First-principles data

compound  space group  method  elastic constant C13 [GPa]  elastic constant C33 [GPa]  elastic constant C44 [GPa]  Poisson's ratio (Hill average)  Vickers hardness (empirical estimate) [GPa]  longitudinal speed of sound in a polycrystal [km/s]
InAl$_2$P$_2$As  P3m1, #156  DFT (LDA)  41.80  152.8  34.79  0.277  6.085  5.874